First-principles data

compound & system & functional & remark & result \\
\hline
gaseous P(NH2) & name: amidophosphorus & PBE0-D3(BJ)//ωB97X-D3(BJ) & not checked against measurements & anion vertical detachment energy 0.56 eV \\
wurtzite GaN with Sc on 41.7% of the cation sites, with the dopants filling whole columns along c & stress-free, Ga28Sc20N48 cell & r2SCAN+rVV10 & - & density 4.899 g/cm³; effective polar phonon frequency (perpendicular to c) 538 cm-1; effective polar phonon frequency (along c) 458 cm-1 \\